Computed values

Calculations on a (101̄0) slab of ZrSiC₂ in P6₃mc (t_film = 8.8 Å) with HSE06@PBE yield an E_vac − E_CBM of 3.39 eV.
Calculations on a nanosheet of WSeTe in P6₃mc (2-layer slab) with rev-vdW-DF2 (remark: doubtful) yield an E_vac − E_CBM of 4.68 eV.
Calculations on a (112̄0) slab of Al₃PAs₂ in P3m1 (t_film = 5.9 Å) with r2SCAN+D3(BJ) yield an E_vac − E_CBM of 5.10 eV.
Calculations on a nanosheet of ordered In₀.₇₅Ga₀.₂₅Se₀.₂₅S₀.₇₅ with PBEsol (remark: doubtful) yield an E_vac − E_CBM of 4.45 eV.
Calculations on a nanosheet of ordered In₀.₅Ga₀.₅S with r2SCAN (remark: doubtful) yield an E_vac − E_CBM of 4.44 eV.
Calculations on a (100) slab of hafnium oxide (HfO₂) in Pca2₁ (t_film = 7.9 Å) with revPBE yield an E_vac − E_CBM of 2.72 eV. In experiments on HfO2 (phase not stated), the electron affinity is 2.5 eV.
Calculations on a (110) slab of ordered InP₀.₅As₀.₅ in I4̄2d (t_film = 8.4 Å) with PBEsol yield an E_vac − E_CBM of 4.02 eV.
Calculations on the (010) surface of KNa2Cl3 in Immm (11.8 Å film) with HSE06 yield an E_vac − E_CBM of 1.18 eV.